Computed values

According to GGA-PBEsol, Sr2IrBiO6 (P-1) (remark: not the ground state) has an average DOS within approximately ±0.4 eV of the Fermi level of 0.506 states/eV per atom, a spin polarisation in the vicinity of the Fermi level of -20.52 %, a Voigt–Reuss–Hill shear modulus of 27.18 GPa, a Hill-averaged Young's modulus of 76.16 GPa, a highest Γ-point phonon frequency of the simulation cell of 630.8 1/cm and a max. atomic spin moment m_s of 0.531 μ_B.
At the GGA-PBEsol level, a neutral niobium vacancy in tetragonal TiNbCo5Al (P4/mmm) (32-atom cell) shows an average DOS within approximately ±0.4 eV of the Fermi level of 0.850 states/eV per atom, a spin polarisation in the vicinity of the Fermi level of -42.20 %, a net magnetic moment of the simulation cell (spin only) of 7.834 μ_B and a max. atomic spin moment m_s of 1.086 μ_B.
According to BEEF-vdW, a neutral La interstitial in La2Ru3RhGe4 (P-4m2) (30-atom cell) has an average DOS within approximately ±0.4 eV of the Fermi level of 0.485 states/eV per atom.
According to r²SCAN, monoclinic Y6AsS5 (C2/m) has an average DOS within approximately ±0.4 eV of the Fermi level of 0.397 states/eV per atom, a Voigt–Reuss–Hill shear modulus of 51.63 GPa, a Hill-averaged Young's modulus of 131.2 GPa, a ν_VRH of 0.271, a longitudinal sound velocity v_l (polycrystalline) of 5.789 km s⁻¹ and a transverse sound velocity v_t of the polycrystalline aggregate of 3.246 km s⁻¹.
According to r²SCAN, tetragonal BaSr2AlO (P4/mmm) has an average DOS within approximately ±0.4 eV of the Fermi level of 0.671 states/eV per atom.
At the GGA-PBEsol level, tetragonal Y2SnS (I41/amd) shows an average DOS within approximately ±0.4 eV of the Fermi level of 0.304 states/eV per atom, a Voigt–Reuss–Hill shear modulus of 39.03 GPa, a Hill-averaged Young's modulus of 99.29 GPa, an elastic stiffness constant C11 of 171.4 GPa, an elastic stiffness constant C12 of 21.84 GPa and an elastic stiffness constant C13 of 18.43 GPa.
According to r²SCAN, neutral silver on the zinc site (site 3 of 3) in tetragonal Ca2AgZn4Ge3 (P-4m2) (30-atom cell) has an average DOS within approximately ±0.4 eV of the Fermi level of 0.260 states/eV per atom.
At the HSE06 level, F substituting for O in In6O (R-3m) (1 in 4) (remark: doubtful) shows an average DOS within approximately ±0.4 eV of the Fermi level of 0.333 states/eV per atom.
According to GGA-PBEsol, Ti2MnFePt2Al2 (P-4m2) has an average DOS within approximately ±0.4 eV of the Fermi level of 0.420 states/eV per atom, a spin polarisation in the vicinity of the Fermi level of 26.86 % and a max. atomic spin moment m_s of 1.238 μ_B.
At the GGA-PBEsol level, a neutral P vacancy (site 2 of 2) in Sc6P3As2Sb (C2/m) (36-atom cell) (remark: doubtful: it relaxed to a cell whose proportions differ from the given one's by over 8%) shows an average DOS within approximately ±0.4 eV of the Fermi level of 0.266 states/eV per atom.
According to optB86b-vdW, neutral tellurium on the germanium site in cubic PdGeTe (P213) (24-atom cell) has an average DOS within approximately ±0.4 eV of the Fermi level of 0.353 states/eV per atom.
According to MVS, a tin-on-aluminum substitution in hexagonal Ti6RuAlC4 (P-6m2) (1 in 4) has an average DOS within approximately ±0.4 eV of the Fermi level of 0.358 states/eV per atom.